{"compound": "NiGeO3", "space_group": "R-3", "method": "PET-OMat corrected by r2SCAN, by classical dynamics", "linear thermal expansivity α averaged over 300–1200 K in molecular dynamics with a DFT-corrected ML force field [10⁻⁶/K]": 10.2}
{"compound": "monoclinic MnPd3O8", "space_group": "P2/m, no. 10", "system": "temperature: 1200", "method": "PET-OMat corrected by r2SCAN, by classical dynamics", "linear thermal expansivity α averaged over 300–1200 K in molecular dynamics with a DFT-corrected ML force field [10⁻⁶/K]": 12.1}